When Ba2HfSe4 (space group P21/m) is calculated with r2SCAN+rVV10, the stiffness coefficient c44 is 13.0 GPa, the stiffness coefficient c55 is 21.6 GPa, the stiffness coefficient c66 is 4.6 GPa, the stiffness coefficient c15 is -12.2 GPa, the stiffness coefficient c25 is -1.3 GPa and the stiffness coefficient c35 is 6.6 GPa.
When MoFeSb (space group F-43m, No. 216) is calculated with r²SCAN, the average atomic basin volume of molybdenum from Bader analysis is 16.3 Å³, the average atomic basin volume of iron from Bader analysis is 12.7 Å³ and the average atomic basin volume of antimony from Bader analysis is 21.2 Å³.
When Sc2MgInC (space group P4/mmm) is calculated with r²SCAN, the bulk modulus is 92 GPa.
When Zr3Ti4 (space group P6_3/m, No. 176) is calculated with r²SCAN, the total magnetic moment per atom is 0.00 μB per atom.
We ran r²SCAN on the Mössbauer hyperfine parameters of 99Ru in Ti6RuSi2 (space group P-62m, No. 189) and found that its isomer shift at Ru nuclei with respect to a metallic Ru absorber is 0.31 mm/s, its Ru quadrupole coupling constant is 0.95 mm/s, its zz component of the Ru electric-field-gradient tensor in its principal axis system is 12.3 ×10²¹ V/m² and its asymmetry parameter of the electric field gradient at Ru is 0.04.
When Ni6InTe2 (space group I4mm, No. 107) is calculated with r²SCAN, the bulk modulus is 119 GPa.
When Sr3Au4Bi4 (space group Immm) is calculated with r2SCAN+rVV10, the Fermi-level DOS projected onto Sr 4d orbitals (per eV per Sr atom) is 0.17, the Fermi-level DOS projected onto Au 5d orbitals (per eV per Au atom) is 0.063, the Fermi-level DOS projected onto Bi 6s orbitals (per eV per Bi atom) is 0.026 and the Fermi-level DOS projected onto Bi 6p orbitals (per eV per Bi atom) is 0.34.
When NdCuSe2 (space group P2_1/c, No. 14) is calculated with r²SCAN, the stiffness coefficient c11 is 89.4 GPa, the stiffness coefficient c12 is 47.0 GPa, the stiffness coefficient c13 is 47.2 GPa, the stiffness coefficient c22 is 139 GPa, the stiffness coefficient c23 is 46.5 GPa and the stiffness coefficient c33 is 110 GPa.